DFT results

crystal & space group & system & theory & remark & surface energy per unit area [J m⁻²] \\
\hline
PdNi3 & R-3m & (10-10) surface, 3.7 Å film & EAM (force field) & - & 1.85 \\
tetragonal CaZrIr$_2$Al & I$\bar{4}$m2 & (100) face, film thickness 6.3 Å & DFT-r2SCAN & - & 1.48 \\
BaSnS3 & Pnma & (010) surface, 7.9 Å film & N12 & doubtful: it includes the strain energy of another functional's geometry & 0.28 \\
hexagonal Co$_3$NiCu$_2$ & P$\bar{6}$m2 & (11$\bar{2}$0) face, film thickness 6.2 Å & HISS & doubtful: it includes the strain energy of another functional's geometry & 1.05 \\
hexagonal Nb$_4$NiInC$_2$ & P$\bar{6}$m2 & (11$\bar{2}$0) face, film thickness 7.8 Å & DFT-PBEsol & - & 2.61 \\
trigonal Ag$_4$CuIn & P3m1 & (11$\bar{2}$0) face, film thickness 4.4 Å & HSE12 & doubtful: it includes the strain energy of another functional's geometry & 0.81 \\
trigonal ordered NbW$_{0.5}$Mo$_{0.5}$C$_2$ & P3m1 & (11$\bar{2}$0) face, film thickness 5.9 Å & DFT-r2SCAN & - & 3.08 \\
monoclinic V$_2$CuGa & P2$_1$/m & (010) face, film thickness 7.8 Å & DFT (LDA) & doubtful: it includes the strain energy of another functional's geometry & 2.25 \\
Sc2ZrIn & I-4m2 & (100) surface, 4.3 Å film & DFT (LDA) & doubtful: it includes the strain energy of another functional's geometry & 1.50 \\
monoclinic Pt$_3$S$_2$Se$_2$Te$_2$ & C2/m & (010) face, film thickness 7.7 Å & DFT-PBEsol & - & 0.92 \\
BaCuBi & I41md & (110) surface, 10.0 Å film & DFT-PBEsol & - & 0.54 \\
orthorhombic Sc$_6$Ru$_5$Ge & Immm & (001) face, film thickness 20.2 Å & DFT-r2SCAN & - & 2.24 \\